First-principles data

optB88-vdW//rev-vdW-DF2 gives BHBr₂(a) → BBr₂(a) + H(a) on the Mo(321) facet (remark: not checked against measurements) a ΔE_rxn (species adsorbed separately) of 0.13 eV.
rev-vdW-DF2 predicts that Ni(CH₂CHCH₂)(CH₂CHCH)(a) → Ni(CH₂CHCH₂)(a) + CH₂CHCH(a) on the nickel (111) surface (remark: this method puts whole depositions too far uphill) has a ΔE_rxn (species adsorbed separately) of 0.31 eV.
optB88-vdW//r2SCAN+rVV10 gives the reaction hexyne → C6H9* + H* (by C-H scission; hexyne = 3-hexyne) on clean Cu(111) surface (0.88 nm² cell) (remark: not checked against measurements) a ΔE_rxn (separated reactants → adsorbed products, surface annealed) of -0.63 eV.
r2SCAN+rVV10 predicts that the reaction CH3SO3* → CH3* + SO2* + O* at a full inhibitor layer of methanesulfonic acid (bound by MeSO3H → CH3SO3* + ½ H2; 6.1 per nm²) on clean W(110) surface (1.48 nm² cell) (remark: this method missed its lab check on layers' densities and losses; other bonds change too; the products may lie far above their lowest places) has a ΔE_rxn (adsorbed products) of 1.05 eV.
rev-vdW-DF2 predicts that the surface reaction PO(ads) → O(ads) + P(ads) on Al-terminated RuAl(100) (remark: not checked against measurements) has a ΔE_rxn (species adsorbed separately) of -0.82 eV.
ωB97M-V//r2SCAN+rVV10 gives the reaction O-H* + Ru(EtCp)2 → O-Ru(EtCp)* + EtCpH (Ru(EtCp)2 = bis(ethylcyclopentadienyl)ruthenium) at a full inhibitor layer of bis(dimethylamino)dimethylsilane (bound by SiMe2(NMe2)2 + H* → SiC4H12N* + C2H7N; 2.0 per nm²), less one molecule per cell, on OH/NH-covered β-Si₃N₄(0001), with 6.0 OH nm⁻² and 6.0 NH nm⁻² (1.50 nm² cell) (remark: not checked against measurements; the slab has a lower form) a reaction energy from the separated reactants to the adsorbed products of 0.37 eV and a ΔEr for non-interacting reactants going to non-interacting products of 1.97 eV.
optB88-vdW//rev-vdW-DF2 predicts that SiH₂Br₂* → SiH₂Br* + Br* on the Si-terminated (101̄1) surface of hexagonal MoSi₂ (remark: not checked against measurements; the surface itself rearranges) has a ΔE_rxn (species adsorbed separately) of -0.83 eV.
r2SCAN+rVV10 predicts that the etch step (*Ge)(*Si)SiF2 + F(g) → (*Ge)SiF3 + *Si• (F• breaking the Si-Si back bond; once the site has reacted with 1 F2) on Si0.5Ge0.5(100)-(2×1), with one F on each dimer atom (at a site where one Si atom starts bonded to F at 1.59, F at 1.59, Si at 2.34, Ge at 2.38 Å, 1.22 nm² cell) (remark: not checked against measurements; one random arrangement of the alloy; the path was followed in a higher electronic state) has a reaction energy ΔEr from the isolated reactants to the product of -4.03 eV.
rev-vdW-DF2//r2SCAN+rVV10 gives the reaction Ru(tmm)(CO)3 → Ru(tmm)(CO)2* + CO (Ru(tmm)(CO)3 = tricarbonyl(trimethylenemethane)ruthenium) at a full inhibitor layer of acetic acid (bound by AcOH + OH* → C2H3O2* + H2O; 4.1 per nm²) on amorphous MoO₃ slab with a surface OH density of 4.1 per nm², modeling the native oxide on molybdenum (1.46 nm² cell) (remark: not checked against measurements; a structure isn't fully relaxed; one patch of a glass that a learned potential made; the reference layer relaxed to a lower form) a reaction energy from the separated reactants to the adsorbed products of 0.61 eV and a ΔEr for non-interacting reactants going to non-interacting products of 0.76 eV.
r2SCAN+rVV10 predicts that the reaction O-H* + Hf(NMe2)4 → O-Hf(NMe2)3* + HNMe2 (Hf(NMe2)4 = tetrakis(dimethylamido)hafnium) on methylated amorphous SiO2 (a model of SiOCH), with 2.8 Si-CH3 and 1.4 OH per nm² (1.45 nm² cell) (remark: not checked against measurements; one patch of a glass that a learned potential made; the slab may have a lower form) has a reaction energy from the separated reactants to the adsorbed products of -2.40 eV, a ΔEr for non-interacting reactants going to non-interacting products of -1.59 eV and a desorption energy of the gaseous by-product of 0.82 eV.
optB88-vdW//rev-vdW-DF2 predicts that the loss of one H atom from adsorbed CH₂NH to the Hf/N-terminated HfN(100) surface, leaving CHNH* and H* (remark: not checked against measurements; the program warned about an electronic state) has a ΔE_rxn (species adsorbed separately) of 0.09 eV.
optB88-vdW//rev-vdW-DF2 predicts that the reaction AlH(CH3)2* + CuI* → AlH(CH3)2I* + Cu* on Al-terminated θ-CuAl2(001) (remark: this method puts whole depositions too far uphill; the surface itself rearranges) has a ΔE_rxn (species adsorbed separately) of 0.16 eV.
r2SCAN+rVV10//rev-vdW-DF2 predicts that the reaction Ir(C2H4)2(Cp)* + H* → Ir(C2H4)2* + CpH* on Si-terminated IrSi(011) (axes b < a < c) (remark: this method puts whole depositions too far uphill; an adsorbed state has a lower form, perhaps behind a barrier) has a ΔE_rxn (species adsorbed separately) of -2.60 eV.
RPBE//rev-vdW-DF2 predicts that the surface reaction Ti(CH₃CH(CH₂)CH₃)Cl₃(ads) + H(ads) → TiCl₃(ads) + CH₃CH(CH₃)CH₃(ads) on aluminum-terminated Al₃Ti(110) (remark: this method puts whole depositions too far uphill) has a ΔE_rxn (species adsorbed separately) of -0.88 eV.
optB88-vdW//rev-vdW-DF2 predicts that the reaction Al(CH3)Cl2* → Al(CH3)Cl* + Cl* on Al/Rh-terminated RhAl(110) (remark: this method puts whole depositions too far uphill) has a ΔE_rxn (species adsorbed separately) of -0.06 eV.
RPBE//rev-vdW-DF2 gives CH₃C(CH)CH₃(ads) → CH₃C(C)CH₃(ads) + H(ads) on Al-terminated γ-TiAl(110) (remark: not checked against measurements) a ΔE_rxn (species adsorbed separately) of -0.38 eV.